First-principles data

- rhombohedral RaSnF6 in R-3, rhombohedral, 6 GPa: r2SCAN+D3(BJ) static permittivity 6.9
- CsVOBrCl3 in P1, +2% biaxial strain in the (100) plane, other dimensions held: r2SCAN meta-GGA (remark: doubtful) static permittivity 6.5
- tetragonal BeZnTe2 in I-42d, tetragonal: DFT (PBEsol) static permittivity 10.1
- orthorhombic Mg2Zn2STe3 in Pmm2, orthorhombic: r2SCAN meta-GGA static permittivity 9.1
- monoclinic BeMgCd2Te4 in Cm, monoclinic: r2SCAN meta-GGA static permittivity 9.5
- tetragonal MgO in P42/mnm, tetragonal: SOGGA static permittivity 5.7 [experiment: MgO (Fm-3m): static permittivity 9.8 (bulk)]
- rhombohedral CaHOF in R3m, rhombohedral, +0.8% isotropic strain within the (0001) plane: DFT (PBEsol) static permittivity 5.8
- Rb2SCl6 in Fm-3m: PBEsol+D3(BJ) static permittivity 8.1
- cubic Na3TeF in Pm-3m, cubic: DFT (PBEsol) static permittivity 10.6
- monoclinic SrCa2PbTe3Se in Pm, monoclinic: DFT (PBEsol) static permittivity 20.6
- tetragonal Al2B3N5 in I-4m2, tetragonal, 2 GPa: r2SCAN meta-GGA static permittivity 9.1
- monoclinic Sb2SO6 in C2/c, monoclinic: r2SCAN+D3(BJ) static permittivity 12.4
- rhombohedral YGaCO in R-3m, rhombohedral: r2SCAN meta-GGA static permittivity 19.3
- monoclinic Al2Ga2GeO8 in C2/m, monoclinic: r2SCAN meta-GGA static permittivity 9.3
- monoclinic FrAgCu2TeSe in C2/m, monoclinic, SL with (m, n) = (2, 2): DFT (PBEsol) (remark: doubtful) static permittivity 7.8
- monoclinic CaMg3SnN4 in Cm, monoclinic: DFT (PBEsol) (remark: doubtful) static permittivity 27.9